Computed values

Compound, Space group, Method, ⟨V_Bader⟩(Cu) [Å^3], ⟨V_Bader⟩(Ga) [Å^3], ⟨V_Bader⟩(Ge) [Å^3]
Cu9Ga2Ge, P4/mmm, r2SCAN meta-GGA, 11.8, 12.8, 14.8